r2SCAN with HSE06 band edges run on orthorhombic La₂(SeO₃)₃ [Pnma], N incorporated on the O sublattice, 8d site (0.07, 0.04, 0.85) (remark: further charges may be stable) finished: no. of unpaired e⁻ (charge +3) = 0.00, no. of unpaired e⁻ (charge +2) = 1, no. of unpaired e⁻ (charge +1) = 0.00, no. of unpaired e⁻ (charge -1) = 0.00
r2SCAN+rVV10 with HSE06 band edges run on monoclinic BiTeI [P2₁/m], Mn incorporated on the Bi sublattice finished: no. of unpaired e⁻ (charge +1) = 3, no. of unpaired e⁻ (charge 0) = 4, no. of unpaired e⁻ (charge -1) = 5
r2SCAN with HSE06 band edges run on tetragonal MgGa₂O₄ (magnesium gallium oxide) [P4₁22], F incorporated on the O sublattice, 8d site (0.01, 0.26, 0.75) (remark: further charges may be stable) finished: no. of unpaired e⁻ (charge +1) = 0.00, no. of unpaired e⁻ (charge 0) = 1
r2SCAN+rVV10 with HSE06 band edges run on Ba3InSe4Br [I4/mcm], La on Ba's site, site 8h at 0.15 0.65 0 finished: no. of unpaired e⁻ (charge +1) = 0.00, no. of unpaired e⁻ (charge 0) = 1, no. of unpaired e⁻ (charge -1) = 0.00